DFT results

Compound, System, Functional, Remark, Thermochemical threshold energy at 0 K [eV]
gas-phase ion-pair formation e⁻ + TiCl2(NEtMe) → TiCl(NEtMe)⁺ + Cl⁻ + e⁻, -, r2SCAN-D4//ωB97X-D3(BJ), not checked against measurements, 7.63
gas-phase dissociative ionization e⁻ + TeCl(NHMe) → Te(NHMe) + Cl⁺ + 2 e⁻, -, r2SCAN-D4//ωB97X-D3(BJ), not checked against measurements, 15.79
the gas-phase dissociative ionization e⁻ + PhNHMe → Ph⁺ + NHMe + 2 e⁻, parent molecule: N-methylaniline, B2GP-PLYP-D3(BJ)//ωB97X-D3(BJ), this method's mean absolute error is over its lab check's limit, 12.43
dissociative electron capture by gaseous SnI₂ to give SnI + I⁻, -, CCSD(T)//ωB97X-D3(BJ), not checked against measurements, -0.38
"I⁻ formation from gaseous HfCl₂I by electron-induced ion-pair dissociation, leaving HfCl₂⁺", -, CCSD(T)//ωB97X-D3(BJ), not checked against measurements, 8.23
dissociative electron capture by gaseous TiFCl to give TiF + Cl⁻, -, CCSD(T)//ωB97X-D3(BJ), not checked against measurements, 1.56
gas-phase dissociative ionization e⁻ + TaF5(SMe2) → TaF5⁺ + Me2S + 2 e⁻, -, ωB97M-V//ωB97X-D3(BJ), not checked against measurements, 14.36
the gas-phase dissociative ionization e⁻ + Si(iPr)3 → Si(iPr)2 + iPr⁺ + 2 e⁻, -, r2SCAN-D4//ωB97X-D3(BJ), not checked against measurements, 9.78
gas-phase ion-pair formation e⁻ + ZnMe(OMe) → ZnMe⁺ + OCH3⁻ + e⁻, -, PBE0-D3(BJ)//ωB97X-D3(BJ), not checked against measurements, 9.43
gas-phase dissociative electron attachment e⁻ + Ti(iPr)Cl3 → Ti(iPr)Cl2 + Cl⁻, -, B2GP-PLYP-D3(BJ)//ωB97X-D3(BJ), not checked against measurements, 0.94
the gas-phase dissociative ionization e⁻ + BH(OMe)2 → BH(OMe) + OCH3⁺ (rearranged) + 2 e⁻, -, r2SCAN-D4//ωB97X-D3(BJ), not checked against measurements, 12.91
the gas-phase ion-pair formation e⁻ + BCl3(thf) → BCl3⁻ + THF⁺ + e⁻, thf: tetrahydrofuran, ωB97M-V//ωB97X-D3(BJ), not checked against measurements, 9.59
"Cl⁻ formation from gaseous ZnCl₂(OH₂) by electron-induced ion-pair dissociation, leaving ZnCl(OH₂)⁺", -, CCSD(T)//ωB97X-D3(BJ), not checked against measurements, 7.78
the gas-phase ion-pair formation e⁻ + SbH3 → SbH2⁺ + H⁻ + e⁻, -, B2GP-PLYP-D3(BJ)//ωB97X-D3(BJ), not checked against measurements, 10.80
electron-impact ion-pair formation from gas-phase Si(SiH₃)Cl yielding SiCl⁺ and SiH₃⁻, -, PBE0-D3(BJ)//ωB97X-D3(BJ), not checked against measurements, 8.51
the gas-phase ion-pair formation e⁻ + Al(C5Me5)Me → AlMe⁺ + C5Me5⁻ + e⁻, -, B2GP-PLYP-D3(BJ)//ωB97X-D3(BJ), not checked against measurements, 8.28
gas-phase dissociative electron attachment e⁻ + Ru(NMe2)3 → Ru(NMe2)2 + NMe2⁻, -, ωB97M-V//ωB97X-D3(BJ), not checked against measurements, 2.49
gas-phase dissociative ionization e⁻ + EtNH2 → NH2CH2CH2⁺ (rearranged) + H + 2 e⁻, parent molecule: ethylamine, ωB97M-V//ωB97X-D3(BJ), -, 9.47
gas-phase dissociative electron attachment e⁻ + Sn(nBu)Cl2 → Sn(nBu)Cl + Cl⁻, -, ωB97M-V//ωB97X-D3(BJ), not checked against measurements, -1.03
the gas-phase dissociative electron attachment e⁻ + MnCl(CO)5 → MnCl(CO)4⁻ + CO, -, r2SCAN-D4//ωB97X-D3(BJ), not checked against measurements, -1.33
the gas-phase dissociative electron attachment e⁻ + RuO2Br → RuO2⁻ + Br, -, B2GP-PLYP-D3(BJ)//ωB97X-D3(BJ), not checked against measurements, 0.86
gas-phase dissociative ionization e⁻ + GaMe(NMe2)2 → GaMe(NMe2)⁺ + NMe2 + 2 e⁻, -, ωB97M-V//ωB97X-D3(BJ), not checked against measurements, 9.27
Sn(NH₂)₂⁻ formation by electron attachment to gas-phase SnCl(NH₂)₂ with loss of a neutral chlorine atom, -, ωB97M-V//ωB97X-D3(BJ), not checked against measurements, 2.00
gas-phase dissociative electron attachment e⁻ + MoCpMe2 → MoMe2 + Cp⁻, -, PBE0-D3(BJ)//ωB97X-D3(BJ), not checked against measurements; a ground state's spin is unsure, 1.45